DFT results

| compound | space group | case | method | remark | result |
|---|---|---|---|---|---|
| clean MgO(100) | - | O atom (in C5H7O2; bonded to C, and to Mg of the surface; accepting an H bond from O; one of 2 alike) of reacted acetylacetone (enol) (split into C5H7O2 (on Mg) and H (on O)), surface concentration Γ = 0.71 nm⁻² | r2SCAN+rVV10 | other products may be lower | length of the O–C bond 1.26 Å; O–Mg bond length to the surface 2.03 Å; hydrogen-bond distance to the H of the donor O–H group 2.04 Å; z coordinate relative to the highest non-hydrogen atom of the slab without adsorbate 2.1 Å |
| amorphous InGaZnO4 of low density (4.75 g/cm³) | - | In atom (neighbours O at 2.09, 2.18, 2.19, 2.34, 2.34 and 2.40 Å; nearest metal Ga at 2.99 Å; 5.04 Å from the defect) at an O vacancy (charge +1; the missing O was bonded to 2 In and 1 Zn; nearest metals In at 2.1 Å, Zn at 2.5 Å, In at 2.5 Å, Ga at 3.1 Å and Ga at 3.6 Å) | DFT (r2SCAN) | not checked against measurements; a learned potential made the glass; this method's Ga and In couplings were 30 to 70% too small in two measured radicals; the isotropic part lacks core polarization; this form is never the stable one in HSE06 | ¹¹⁵In hyperfine tensor average (A$_{xx}$ + A$_{yy}$ + A$_{zz}$)/3 259 MHz; ¹¹⁵In A-tensor principal value (smallest by absolute value) 251 MHz; intermediate-magnitude principal value of the ¹¹⁵In hyperfine tensor 252 MHz; A$_{max}$(¹¹⁵In) (hyperfine principal value of largest magnitude) 273 MHz |
| wurtzite ZnO | P63mc | Cu on Zn's site next to Si on Zn's site, charge +1, atom: O with 1 Si at 1.63 Å and 2 Zn at 2.03 to 2.04 Å, 1.6 Å from the defect | r2SCAN ΔSCF | such values missed their lab check | O 1s core-level shift (CLS) referenced to the ideal bulk crystal 1.18 eV; initial-state component of the oxygen 1s XPS chemical shift, referenced to the defect-free host 0.71 eV; screening contribution to the O 1s binding-energy shift with respect to the pristine crystal 0.47 eV |
| Cl-passivated 2×1 Si(100) surface with each dimer atom capped by a single Cl | - | one impact of a neutral 50 eV Ar atom, incident at 75° from the normal, on a line that passes 1.52 Å from Cl 1.9 Å above the top and 0.90 Å from Cl 1.9 Å above the top, slab at 0 K, depths below the host's highest atom, negative above it | r2SCAN molecular dynamics | one trajectory, not a mean | ΔE$_{pot}$ at 25.9 fs 0.25 eV; ΔE$_{pot}$ at 30.1 fs 0.28 eV; ΔE$_{pot}$ at 51.1 fs 1.70 eV; ΔE$_{pot}$ at 58 fs 6.02 eV; ΔE$_{pot}$ at 68.8 fs 2.53 eV; ΔE$_{pot}$ at 96.5 fs 3.80 eV |